- atomic H adsorbed on Si(111), with one Cl on each top Si atom, coverage 0.87 per nm², reacted: HCl (with Cl from the surface, unbound): rev-vdW-DF2//r²SCAN+rVV10 (remark: not checked against measurements; other products may be lower) adsorption energy with surface reaction, referenced to the gas-phase molecule (exothermic negative) -0.77 eV
- Zr(NMe2)4 adsorbed on amorphous SiO2 with 4.1 OH per nm², coverage 0.69 per nm², reacted: ZrC8H26N4 (with H2 from the surface, on O): r²SCAN+rVV10 (remark: this method missed its lab check; one small patch, and a learned potential made the glass; the surface is metastable, as it has a lower form; other products may be lower) adsorption energy with surface reaction, referenced to the gas-phase molecule (exothermic negative) -3.61 eV